DFT results

Compound; Symmetry; System; Theory; D(E) averaged from about 0.4 eV below to about 0.4 eV above E_F [states/eV per atom]
Au₂Zn₃Sn₂; P6₃/mmc; neutral Au on the Zn site (Au_Zn) (11-fold site), 42 atoms per supercell; HSE06; 0.286